Simulation summary

Q: What does r2SCAN give for Ag1 Cd1 K1 Se2 (P2/c)?
A: The orientationally averaged electronic relative permittivity εr,∞ is 4.905 and the polarization-averaged long-wavelength refractive index is 2.215.

Task: estimate the PBEsol result for K3 La3 S3 Se2 Te1 (Cm).
Answer: orientationally averaged electronic relative permittivity εr,∞ 5.381 and polarization-averaged long-wavelength refractive index 2.320

Task: estimate the r2SCAN result for I4 K1 Li2 Rb1 (Amm2).
Answer: orientationally averaged electronic relative permittivity εr,∞ 2.919 and polarization-averaged long-wavelength refractive index 1.709

Q: What does PBEsol give for Cd3 S2 Se1 (R3m) (remark: doubtful)?
A: The orientationally averaged electronic relative permittivity εr,∞ is 6.880 and the polarization-averaged long-wavelength refractive index is 2.623.

Q: What does PBEsol give for Al4 S3 Se3 (P1)?
A: The orientationally averaged electronic relative permittivity εr,∞ is 5.752 and the polarization-averaged long-wavelength refractive index is 2.398.

Task: estimate the PBEsol result for Au2 Br1 Cs6 I3 (C2).
Answer: orientationally averaged electronic relative permittivity εr,∞ 3.128 and polarization-averaged long-wavelength refractive index 1.769

Q: What does PBEsol give for Al1 In1 Se3 (Cc) (remark: doubtful)?
A: The orientationally averaged electronic relative permittivity εr,∞ is 7.417 and the polarization-averaged long-wavelength refractive index is 2.724.

Q: What does r2SCAN+D3(BJ) give for Br1 I1 Rb1 (C2/m)?
A: The orientationally averaged electronic relative permittivity εr,∞ is 3.283 and the polarization-averaged long-wavelength refractive index is 1.812.

Q: What does r2SCAN+D3(BJ)-ATM give for Hf1 La2 O7 Zr1 (Cm) (at 10 GPa)?
A: The orientationally averaged electronic relative permittivity εr,∞ is 4.836 and the polarization-averaged long-wavelength refractive index is 2.199.

Q: What does PBEsol give for As1 Be1 K2 P1 Rb2 (R3m) (-2% uniaxial strain along [11-20]) (remark: doubtful)?
A: The orientationally averaged electronic relative permittivity εr,∞ is 4.611 and the polarization-averaged long-wavelength refractive index is 2.147.

Q: What does r2SCAN+D3(BJ)-ATM give for MgCd3S2Se2 (R3m) (at 4.5 GPa)?
A: The orientationally averaged electronic relative permittivity εr,∞ is 5.429 and the polarization-averaged long-wavelength refractive index is 2.330.

Q: What does AK13 give for O4 Pb1 Zr1 (I4̄m2)?
A: The orientationally averaged electronic relative permittivity εr,∞ is 4.891 and the polarization-averaged long-wavelength refractive index is 2.212.

Q: What does r2SCAN give for Au2 Ga1 O6 Sc1 (P2/m)?
A: The orientationally averaged electronic relative permittivity εr,∞ is 6.141 and the polarization-averaged long-wavelength refractive index is 2.478.

Task: estimate the r2SCAN result for Ba1 O6 Sr1 Zn4 (C2/m).
Answer: orientationally averaged electronic relative permittivity εr,∞ 4.254 and polarization-averaged long-wavelength refractive index 2.063

Q: What does PBEsol give for Ga2 In1 P3 (Cmc2₁) (-2.4% biaxial strain in the (100) plane) (remark: doubtful)?
A: The orientationally averaged electronic relative permittivity εr,∞ is 10.51 and the polarization-averaged long-wavelength refractive index is 3.242.

Task: estimate the PBEsol result for HgGa2Se2 (C2/m) (remark: doubtful).
Answer: orientationally averaged electronic relative permittivity εr,∞ 8.544 and polarization-averaged long-wavelength refractive index 2.923